| crystal | space group | method | formation energy [eV per atom] |
|---|---|---|---|
| Na2AlH5 | P4/mmm | HSE06 | -0.17 |
| Cu7Al | P-6m2 | r2SCAN | -0.10 |
| Rh2AgZn3 | P4/mmm | HSE06 | -0.44 |
| BiNbO4 | Cmc21 | MACE-MPA-0+D3(BJ) (machine-learned potential) | -2.26 |
| Ta2VFe3 | R-3m | PBEsol | -0.28 |
| MoSiSb | P4/nmm | PET-MAD-S 1.6 (machine-learned potential) | -0.14 |
| ScWF6 | Fm-3m | r2SCAN | -3.01 |
| AuCd2GaTe4 | I-42m | SevenNet-0 (machine-learned potential) | -0.38 |